First-principles data

* Zr4Rh4SbAs3 in P-43m: PET-OMAD-S (machine-learned potential) mean atomic volume 18.8 A^3/atom
* AgHg2InSe2S2 in Pc: HSE06 hybrid DFT calculated electronic band gap 0.67 eV
* B4N2PSb in Cm, -2% biaxial strain in the (100) plane: rev-vdW-DF2 N(E) within ~0.2 eV of EF 0.108 states/eV per atom, mean in-plane stress σ∥ (positive = tensile) -7.745 GPa
* C2H4N2Te2 in P2_1/c: DFT-LDA (remark: doubtful) hole effective mass (harmonic mean over directions) 1.032 m₀